1. MgCo4P2 in #136: r²SCAN K_0 177 GPa
2. Mg3Rh2Pd in #65: r²SCAN K_0 121 GPa
3. YPt2GeSi in P4/nmm: r²SCAN K_0 153 GPa
4. La3FeC4 in C2/m: r²SCAN K_0 90 GPa